Simulation summary

IrBiS (Pca21), Sn substituting for Bi, 1 in 8 / SevenNet-0 (machine-learned potential) / energy of substitution: -0.69 eV
β-RbSiH3 / r²SCAN / atomic volume: 18.3 A^3/atom
Ti2Co3Ga (P-3m1), (10-10) surface, 3.5 Å film / r2SCAN+rVV10 (remark: doubtful) / work function: 4.00 eV
Hf3VC4 (Pm-3m), Zr substituting for Hf, 1 in 12 / PET-OMat-S (machine-learned potential) / energy of substitution: 0.27 eV
LaNiSnSi (Cmcm), (001) surface, 6.5 Å film / SOGGA / electronic density of states near the Fermi level (within about 0.2 eV): 0.891 states/eV per atom
cubic NbMnFeAl (F-43m) / SevenNet-0 (machine-learned potential) / polycrystalline shear modulus in the Voigt-Reuss-Hill approximation: 75.68 GPa / aggregate Young's modulus Y (VRH): 202.7 GPa / elastic stiffness coefficient c11: 298.5 GPa / elastic stiffness coefficient c12: 165.9 GPa / elastic stiffness coefficient c44: 82.65 GPa / ν_VRH: 0.339
Mg2Hf3TiO10 (Cm) / r²SCAN / atomic volume: 12.7 A^3/atom
Ti3In (Pm-3m), (111) surface, 11.9 Å film / HSE / calculated band-gap energy: 0.00 eV